DFT results

O1 Sr2 Te1 [Cmcm, No. 63]; r²SCAN+rVV10; electron mass parallel to the c-axis 0.25 m0; b-axis electron effective mass 0.49 m0; electron effective mass m_e* along the a direction 0.66 m0